First-principles data

compound & symmetry & case & method & remark & result \\
\hline
Si-Ge bond breaking by F⁻(aq) in SiGe modeled as a Si(GeH3)2F-GeH3 cluster & - & explicit solvation by 3 further H2O, 1 mol dm⁻³ etchant, by an associative mechanism & LC-ωPBE-D3(BJ)/SMD//B3LYP-D4 & this method missed its lab check & Gibbs energy of the product complex relative to the separated reactants (25 °C) -56.9 kJ/mol \\
the aqueous cleavage of the Si-O bond of Si(OSiH3)(OH)2-OSiH3 (a cluster model of SiO2) by HF2⁻ & - & 3 further explicit waters, etchant at 1 mol/L, associative path & LC-ωPBE-D3(BJ)/SMD//B3LYP-D4 & this method missed its lab check; in ωB97M-V/SMD it lies below a neighboring minimum, so is no barrier from that side; the vibrations don't confirm a saddle & Gibbs energy of the second transition state relative to the separated reactants (H transfer, 25 °C) 39.4 kJ/mol \\
densified amorphous SiO2 network & - & one H2 molecule, at rest in the lowest-energy site of one cell, centered 2.7 Å from the nearest atom of the pristine glass, shortest contact H–O 2.47 Å & r²SCAN+rVV10 & the glass is a bond-switching model & Bader charge of the molecule 0.00 e; bond length in the molecule 0.745 Å; largest displacement of an atom of the glass 0.02 Å; strain energy of the glass 0.00 eV \\
Ni2 Si1 & Pnma & F diffusing interstitially, slowest axis ∥ [100] & r²SCAN+rVV10 + harmonic transition-state theory on rescaled r²SCAN geometries and vibrations & not checked against measurements; most of the impurity would be trapped at vacancies, so a measured diffusivity would be lower & log10 of the diffusivity in m²/s (100 °C) -16.6; log10 of the diffusivity in m²/s (400 °C) -12.1; log10 of the diffusivity in m²/s (800 °C) -10.1; activation energy of diffusion (Arrhenius slope at 400 °C) 0.73 eV; log10 of the diffusion prefactor D0 in m²/s (400 °C) -6.6 \\
gas-phase reaction Fe(CO)4(PF3) → Fe(CO)4 + PF3 & - & - & ωB97M-V//PBE0-D3(BJ) & this method missed its lab check; unsure, as CCSD(T) disagrees; a ground state's spin is unsure & bond dissociation enthalpy at 298 K 139.2 kJ/mol; Gibbs energy of reaction at 298 K and 1 bar 83 kJ/mol; Gibbs energy of reaction at 500 K and 1 bar 43 kJ/mol; Gibbs energy of reaction at 700 K and 1 bar 3 kJ/mol \\
a single As adatom on bare InAs(110) & - & - & transition-state theory on PBEsol with r²SCAN+rVV10's prefactor & the same calculation in r2SCAN+rVV10 missed its lab check on barriers & rate per path of hopping in the second easiest direction (25 °C) 0.0061 s⁻¹; rate per path of hopping in the second easiest direction (100 °C) 5.9 s⁻¹; rate per path of hopping in the second easiest direction (250 °C) 15000 s⁻¹; rate per path of hopping in the second easiest direction (400 °C) 1.1e+06 s⁻¹ \\
single hydrogen atom at an oxygen vacancy site in amorphous In-Ga-Zn oxide, cation ratio In:Ga:Zn = 5:1:3 & - & charge +1, H coordinated by Ga at 1.71 Å and Zn at 1.80 Å, nearest-neighbour O of H at 2.59 Å & DFT (r2SCAN) & a learned potential made the glass; this method's wavenumbers just missed their lab check & highest harmonic wavenumber of H 1422 cm-1; Bader charge of H -0.47 e \\
amorphous 1:1:2 indium-gallium-zinc oxide & - & Ga atom (bonded to 4 O; 2.60 Å from the defect) at interstitial H (charge +1; as a hydroxyl; nearest metals Ga at 2.4 Å, Ga at 2.6 Å, In at 2.8 Å, Zn at 3.1 Å and In at 3.3 Å) & DFT (r2SCAN) & not checked against measurements; a learned potential made the glass; without the cell's charged background, about 0.2 eV higher per unit of positive charge; with the core hole its sign may differ & initial-state Ga 1s binding-energy shift (relative to its element's mean in the defect-free film) -0.20 eV; initial-state Ga 1s binding-energy shift (relative to the same atom without the defect) 0.09 eV \\
neutral F atom interacting with a neutral Si atom in vacuum & - & lowest-energy state found, zero impact parameter, as a function of c.m. collision energy & scalar-relativistic Hartree-Fock & not checked against measurements & distance of closest approach (at 1000 eV) 0.3301 Å; distance of closest approach (at 3000 eV) 0.199 Å \\
gas-phase dissociation SiF3(NEt2) → SiF2(NEt2) + F & - & - & B2GP-PLYP-D3(BJ)//ωB97X-D3(BJ) & not checked against measurements & bond dissociation energy at 0 K 6.93 eV \\
aqueous conversion of [BiCl5(H2O)]²⁻ (octahedral, singlet) to [BiCl5]²⁻ (square pyramidal, singlet) & - & any H2O consumed or released counted as liquid water & PBE0-D3(BJ)/SMD//B3LYP-D4 with no outer waters & not checked against measurements & standard Gibbs energy change at 25 °C -5.6 kJ/mol \\
(001)-oriented polar orthorhombic Hf0.5Zr0.5O2 (space group Pca2_1) between short-circuited tantalum-terminated TaC(111) electrodes & - & thickness: 8 cation planes, alloy: ordered, electrodes: TaC (B1) strained to the film, model: abrupt single-domain, P reference: cubic fluorite & spin-polarized r²SCAN+rVV10 on geometries relaxed without spin & the same calculation in r2SCAN+rVV10 missed its lab check; includes any change in the interface's bonding & change in the electron barrier on polarization switching (pointing away from the electrode minus toward it) -0.60 eV \\
layered-hexagonal GaN with zero layer buckling imposed & - & fully relaxed cell & DFT (LDA) & not checked against measurements & energy relative to the wurtzite phase 487.0 meV per formula unit \\
gas-phase abstraction Pt(acac)2 + OH → Pt(CH3C(O)CHC(CH2)O)(acac) + H2O & - & acac: acetylacetonate & ωB97X-D3(BJ) & - & Hirshfeld charge on the Pt in the first product 0.34 e; O-H distance (new bond in the second product) 0.96 Å; O-H Mayer bond order (new bond in the second product) 1.00; Hirshfeld charge on the O in the second product -0.33 e \\
wurtzite AlN & P63mc & Ru incorporated on the Al sublattice (Ru_Al), defects of charge +1 at 1×10²⁰ cm⁻³, no scattering by free electrons or holes, mean over crystal directions & r²SCAN + T-matrix and Boltzmann transport & this method missed its lab check on dopants that give free carriers & lattice thermal conductivity at 300 K (with only the defect's mass change) 153 W/(m K) \\
Cu2 La1 Mg1 & P63/mmc & r2SCAN-optimized geometry & PBEsol + Boltzmann transport with a constant mean free path & the same calculation in r2SCAN missed its lab check; so anisotropic that a polycrystal's value can lie far from the mean & apparent carrier density from the size of the mean Hall coefficient at 295 K 3.30 ×10²² cm⁻³; Hall mobility at 295 K per nm of mean free path 1.49 cm²/(V s) \\
Cu native-oxide surrogate, Cu2O(100) with 5.6 bridging OH per square nanometer & - & bis(ethylcyclopentadienyl)ruthenium adsorbed on a full inhibitor layer of bis(dimethylamino)dimethylsilane (bound by SiMe2(NMe2)2 + H* → SiC4H12N* + C2H7N; 1.4 per nm²), 1.43 nm² slab cell, gas phase at 10 Pa & transition-state theory on HSE06-D3(BJ)//r²SCAN+rVV10 & not checked against measurements; with estimated vibrations & log10 of the equilibrium fractional coverage by the intact molecule, ignoring reactions (250 °C) -6.3 \\
SiHBr⁺ formation from gas-phase SiHFBr (e⁻ + SiHFBr → SiHBr⁺ + F + 2e⁻) & - & - & ωB97M-V//ωB97X-D3(BJ) & not checked against measurements & thermochemical threshold energy at 0 K 13.96 eV \\
gaseous InMe(tBu) & - & name: (tert-butyl)(methyl)indium & binary-encounter-Bethe (BEB) theory on Hartree-Fock orbitals with an ωB97M-V threshold & not checked against measurements & electron-impact ionization rate coefficient (Maxwellian electrons, kT = 2 eV) 1.2e-15 m³/s; electron-impact ionization rate coefficient (Maxwellian electrons, kT = 3 eV) 6.1e-15 m³/s; electron-impact ionization rate coefficient (Maxwellian electrons, kT = 5 eV) 3e-14 m³/s; electron-impact ionization rate coefficient (Maxwellian electrons, kT = 10 eV) 1.4e-13 m³/s \\
wurtzite BeO & - & P interstitial (P_i) & r²SCAN with HSE06 band edges & a lower state may be missing & zero phonon line (electron capture at charge +1) 5.29 eV; relaxation energy (electron capture at charge +1) 3.78 eV; mean phonon energy (electron capture at charge +1) 63 meV; lower bound on the Huang Rhys factor (electron capture at charge +1) 60.1; classical barrier to nonradiative capture (electron capture at charge +1) 0.15 eV; emission width at 300 K (electron capture at charge +1) 1.25 eV \\
zincblende CdS & F-43m & Sn incorporated on the S sublattice (Sn_S), dopant-favourable growth limit, (Δμ_Sn, Δμ_S) = (0, -1.61) eV with respect to the elements & r²SCAN with HSE06 band edges & an unsure finite-size correction; not checked against measurements & formation energy with Fermi level at valence band top (charge +4) -1.29 eV; formation energy with Fermi level at valence band top (charge +3) -0.44 eV \\
amorphous Ga-Zn oxide (Ga:Zn = 1:2) & - & Ga atom (bonded to 4 O at 1.82 to 1.90 Å), defect-free, quenched sample 1 & LAK on r²SCAN geometries & such values missed their lab check; a learned potential made the glass & quadrupole coupling C_Q of ⁷¹Ga -10.2 MHz \\
conversion of adsorbed N2H4 and adsorbed chlorine into adsorbed NH2NH and adsorbed HCl on Hf/N-terminated HfN(100) & - & - & harmonic transition-state theory on r²SCAN+rVV10//rev-vdW-DF2 & the same calculation in rev-vdW-DF2 missed its lab check on barriers; the program warned about an electronic state; freeing the products takes more than this barrier; probably too high; only an estimate, as no saddle converged; a reactant or product has no intact minimum & log10 of the forward rate constant in s⁻¹ (200 °C, per site at unit coverages) -3.6; log10 of the forward rate constant in s⁻¹ (300 °C, per site at unit coverages) -0.4; log10 of the forward rate constant in s⁻¹ (400 °C, per site at unit coverages) 1.9 \\
gaseous TeOCl2 & - & name: dichlorooxotellurium & ωB97M-V without VV10//ωB97X-D3(BJ) & - & dipole moment 3.40 D \\